Simulation summary

We ran HSE06 on C in an interstitial position (C<sub>i</sub>) in alpha-quartz silicon(IV) oxide (charge -1, spin 1/2, about C1 symmetry, nucleus: O with 1 C at 1.33 Å and 1 Si at 1.84 Å, part of the defect, 1.33 Å from the atom with the most spin) and found that its ¹⁷O isotropic hyperfine coupling constant is -36.0 MHz, its anisotropic ¹⁷O hyperfine coupling constant b (A∥ = a + 2b) is -37.2 MHz, its local spin population from Voronoi analysis is 0.206 electrons, its site-projected net spin of s character (PAW sphere) is 0.005 electrons and its integrated p spin density inside the atomic PAW sphere is 0.167 electrons.